Formula	Space group	Case	Method	Remark	Result	lab value
BaGa4Zn3	P4/mmm	-	r²SCAN	-	N(E) within ~0.2 eV of EF 0.375 states/eV per atom	-
La2AsSe	R-3m	-	OFR2	-	N(E) within ~0.2 eV of EF 0.400 states/eV per atom; mean Fermi speed 6.243 10⁵ m/s	-
SrNi2Si	R-3m	-	HSE12	without LO-TO splitting	highest Γ-point phonon frequency 354 cm⁻¹	-
Mg3Cd2HgTe6	P3m1	-	HSE	-	ΔEf -0.77 eV/atom	-
CuAu-I Ga0.5Al0.5As	-	under biaxial strain of -0.75% in the (100) plane	GGA-PBEsol	-	frequency of the lowest Γ-point optical mode (negative values denote imaginary frequencies) 79.21 cm⁻¹; κl,avg (300 K) 36.05 W/mK; lattice thermal conductivity κ⊥ (normal to c) at 300 K 37.98 W/mK; c-axis lattice thermal conductivity at 300 K 32.17 W/mK; average κL at 300 K (isotopically pure) 36.50 W/mK	unstrained Ga0.5Al0.5As (alloy, F-43m): thermal conductivity = 11 W/(m K) (alloy)
Ti3C	Cmmm	-	HSE	-	cell volume per atom 14.3 Å³ per atom	-
YScSeS	Pm	-	GGA-PBEsol	-	incompressibility 95 GPa	-
aluminum thiophosphate (AlPS4)	I-4	under biaxial strain of -1% in the (001) plane	r²SCAN	-	strain energy 0.399 meV per atom; ⟨σ∥⟩ (tension positive) -0.251 GPa	-
TiFeCoSi	F-43m	under biaxial strain of -0.75% in the (001) plane	GGA-PBEsol	-	N(E) within ~0.2 eV of EF 0.502 states/eV per atom; mean Fermi speed 2.158 10⁵ m/s; spin polarisation in the vicinity of the Fermi level 93.07 %; highest spin moment of any atom 0.581 μ_B; strain energy 1.210 meV per atom; ⟨σ∥⟩ (tension positive) -2.219 GPa	-
LaTaGe	P4/nmm	keeping the LaZrGe lattice	HSE	-	calculated band gap 0.00 eV	-
Mg3Pd3Zn2	Immm	-	HSE	doubtful: it relaxed to a cell whose proportions differ from the given one's by over 8%	ΔEf -0.68 eV/atom	-
ScTiP2	R-3m	P = 5 GPa	DFT-LDA	-	calculated band gap 0.00 eV	-